Calculations on a 4-atom W cluster on bare TaC(100) (unreacted with the surface) with PBEsol (remark: the same calculation in r2SCAN+rVV10 missed its lab check) yield an energy of the heaped or upright form less the flat-lying form of 2.96 eV.
With HISS, we obtain for interstitial O near the interface of amorphous SiO2 on amorphous InGaZnO4 (3.0 Å into the amorphous InGaZnO4 from interface 2, bonded to 1 In + 1 O at charge +1, bonded to 3 In at charge -2) (remark: one site in one model; includes a wider rearrangement of the stack; the same calculation in HSE06 missed its lab check) a spacing of the (q/q−1) and (q+1/q) charge transition levels, U_eff = ε(q/q−1) − ε(q+1/q), at q = 0 of 1.69 eV.
Calculations on Zr on In's site in zinc-blende InAs (F-43m) (in the growth that favours it most, with chemical potentials relative to the elements of -2.44 eV for Zr and -0.45 eV for In) with r2SCAN+rVV10 with HSE06 band edges (remark: not checked against measurements) yield a defect formation energy of the +1 charge state for EF at the valence band edge of 1.16 eV and a formation energy (EF = Eg/2) of 1.38 eV.
Calculations on the Σ17 (410)[001] symmetric tilt grain boundary in rutile TiO2 with HSE06 (remark: not checked against measurements; may depend on the cell's size) yield an interfacial energy of the grain boundary of 1.057 J/m².
Calculations on gaseous ZrF3(OH2) (name: aquatrifluorozirconium) with ωB97M-V//ωB97X-D3(BJ) (remark: not checked against measurements) yield an EA (adiabatic) of 0.69 eV.
With PBE0-D3(BJ)//ωB97X-D3(BJ), we obtain for the gas-phase dissociation CH2NMe2 → MeN=CH2 + CH3 (parent molecule: dimethylaminomethyl radical) (remark: not checked against measurements) a dissociation energy at 0 K of 1.00 eV.
Calculations on SrMgIn3 (I-4m2) (relaxed using the r2SCAN functional) with LAK + Boltzmann transport with a constant mean free path (remark: the same calculation in r2SCAN missed its lab check; so anisotropic that a polycrystal's value can lie far from the mean) yield an ordinary Hall coefficient for B ∥ a and ωcτ ≪ 1 at 295 K (RH < 0 for electrons) of -1.44 ×10⁻¹⁰ m³/C, a normal Hall coefficient at 295 K in a weak magnetic field parallel to c (negative for n-type conduction) of -0.532 ×10⁻¹⁰ m³/C and a directional mean of the ordinary Hall coefficient for ωcτ ≪ 1 at 295 K (RH < 0 for electrons) of -1.13 ×10⁻¹⁰ m³/C.
Calculations on the (Sn_{Si}–Pt_{Si}) defect complex in Si-I (net magnetization 0 μB (q = 0), 1 μB (q = -1)) with HISS (remark: the spin is unsure; such values missed their lab check) yield a relaxation energy in charge state 0, from the equilibrium geometry of charge state -1 of 0.13 eV, a HR factor, q = 0, starting at the q = -1 geometry of 7.2, an effective vibrational energy ħΩ of the charge 0 state along the 0/-1 configuration coordinate of 19 meV, a relaxation energy in charge state -1, from the equilibrium geometry of charge state 0 of 0.12 eV, a HR factor, q = -1, starting at the q = 0 geometry of 7.0 and an effective vibrational energy ħΩ of the charge -1 state along the 0/-1 configuration coordinate of 18 meV.
Calculations on the gas-phase dissociation SnMe(OMe)2 → Sn(OMe)2 + CH3 with B2GP-PLYP-D3(BJ)//ωB97X-D3(BJ) (remark: not checked against measurements) yield a dissociation energy at 0 K of 0.65 eV.
Calculations on an M-phase (P21/c) HfO2 (-101) film with 8 layers of metal ions and vacuum on both sides (3 H2O adsorbed on each surface per 35 Å² cell) with PBEsol on r2SCAN+rVV10 geometries (remark: the same calculation in r2SCAN+rVV10 missed its lab check) yield a surface energy per unit area (mean of both faces, relative to the crystal and free H2O at 0 K) of -0.35 J/m² and an adsorption energy per H2O relative to the bare film (negative if favorable) of -1.335 eV.
With r2SCAN molecular dynamics, we obtain for one impact of a neutral 6.8 eV Xe atom on clean Pt(111) (angle to normal: 45°, impact parameters: 1.37 Å and 0.74 Å (two top-layer Pt atoms), slab temperature: 0 K, time: at max. force on projectile) (remark: one trajectory, not a mean) a force acting on the projectile of 11.6 eV/Å, a projectile distance to the closest platinum atom of 2.16 Å, a projectile depth d below the host's uppermost atom (d < 0 above it) of -2.03 Å and an instantaneous projectile kinetic energy of 3.69 eV.
With ωB97M-V//ωB97X-D3(BJ), we obtain for formation of the NO⁻ fragment ion from gas-phase Co(CO)(NO)(PH3)⁻ by neutral loss of Co(CO)(PH3) (remark: not checked against measurements; the double hybrid and the other functionals disagree; spin-contaminated) an energy change on dissociation at 0 K of 2.50 eV.